1. In2GaSbAs2 (P3m1), neutral In-on-As antisite (site 3 of 4), 48-atom cell: PBE mean outward NN displacement Δr around the defect 0.097 Å, maximum atomic displacement in the host lattice 0.128 Å
2. In2AlSb3 (P3m1), neutral Sb vacancy (next to 1 Al and 3 In), 24-atom cell: r²SCAN mean outward NN displacement Δr around the defect -0.235 Å, maximum atomic displacement in the host lattice 0.828 Å
3. TaW2N3 (P-6m2), neutral Ta-on-W antisite, 24-atom cell: PBE mean outward NN displacement Δr around the defect 0.003 Å, maximum atomic displacement in the host lattice 0.030 Å
4. monoclinic ordered W0.5Mo0.5S1.5Se0.5 (Cm, no. 8), neutral Mo monovacancy, simulation box of 36 atoms: PBE+D3(BJ) mean outward NN displacement Δr around the defect -0.015 Å, maximum atomic displacement in the host lattice 0.119 Å
5. trigonal diplatinum silicide (P31m, no. 157), neutral antisite Si on the Pt sublattice (4-fold site), simulation box of 27 atoms: PBEsol mean outward NN displacement Δr around the defect 0.285 Å, maximum atomic displacement in the host lattice 0.869 Å
6. monoclinic Li2Zn (Cm, no. 8), neutral Li monovacancy (site 1 of 2), simulation box of 27 atoms: PBE mean outward NN displacement Δr around the defect -0.035 Å, maximum atomic displacement in the host lattice 0.095 Å
7. rhombohedral Si2CGe (R3m, no. 160), neutral antisite C on the Si sublattice (next to 1 C), simulation box of 28 atoms: r²SCAN mean outward NN displacement Δr around the defect -0.306 Å, maximum atomic displacement in the host lattice 0.315 Å
8. monoclinic SiGe2N4 (P21/m, no. 11), neutral Si monovacancy, simulation box of 28 atoms: PBEsol mean outward NN displacement Δr around the defect 0.060 Å, maximum atomic displacement in the host lattice 0.217 Å
9. tetragonal Y2PtZn (P4/mmm, no. 123), neutral Zn monovacancy, simulation box of 32 atoms: PBE mean outward NN displacement Δr around the defect -0.007 Å, maximum atomic displacement in the host lattice 0.033 Å
10. tetragonal Hf2PtNiGe2 (P-4m2, no. 115), neutral Ni monovacancy, simulation box of 24 atoms: r²SCAN mean outward NN displacement Δr around the defect -0.061 Å, maximum atomic displacement in the host lattice 0.168 Å
11. rhombohedral Ge5Si7 (R3, no. 146), neutral Si monovacancy (next to 1 Ge and 3 Si), simulation box of 24 atoms: PBEsol mean outward NN displacement Δr around the defect -0.361 Å, maximum atomic displacement in the host lattice 0.395 Å
12. ZrTi3O8 (Cm), neutral Ti vacancy (site 3 of 3), 36-atom cell: PBEsol mean outward NN displacement Δr around the defect 0.137 Å, maximum atomic displacement in the host lattice 0.587 Å
13. trigonal ordered TiS1.5Se0.5 (P3m1, no. 156), neutral Se monovacancy, simulation box of 24 atoms: r2SCAN+D3(BJ) mean outward NN displacement Δr around the defect 0.135 Å, maximum atomic displacement in the host lattice 0.141 Å
14. trigonal ordered MoSSe0.5Te0.5 (P3m1, no. 156), neutral antisite Se on the Mo sublattice (next to 3 S and 3 Te), simulation box of 24 atoms: rVV10 mean outward NN displacement Δr around the defect 0.161 Å, maximum atomic displacement in the host lattice 0.228 Å
15. rhombohedral ordered In0.5Al0.5P0.25As0.75 (R3m, no. 160), neutral Al monovacancy (next to 1 As and 3 P), simulation box of 32 atoms: LDA mean outward NN displacement Δr around the defect -0.540 Å, maximum atomic displacement in the host lattice 2.084 Å
16. GaAl2As2Sb (P3m1), neutral Ga-on-Al antisite (next to 1 As and 3 Sb), 24-atom cell: r²SCAN mean outward NN displacement Δr around the defect -0.006 Å, maximum atomic displacement in the host lattice 0.022 Å